- Bi2Se3 (P63mc): r2SCAN+rVV10 density 7.42 g/cm³, energy above competing phases -73 meV/atom, cohesive energy 3.06 eV/atom; vs experimental value: Bi2Se3 (R-3m): cohesive energy 2.62 eV per atom (heats of formation); Bi2Se3 (rhombohedral, R-3m): density 7.66 g/cm³ (293 K)
- Sr₂CO₄ (Pnma, No. 62): r2SCAN+rVV10 density 5.02 g/cm³, energy above competing phases 38 meV/atom, cohesive energy 5.89 eV/atom
- Ba4LaBiSe4 (I4/m): DFT (r2SCAN) density 5.46 g/cm³, energy above competing phases 49 meV/atom, cohesive energy 4.57 eV/atom
- lanthanum vanadium oxide (La₃VO₇) (Pnma, No. 62): DFT (r2SCAN) density 6.02 g/cm³, energy above competing phases 47 meV/atom, cohesive energy 6.72 eV/atom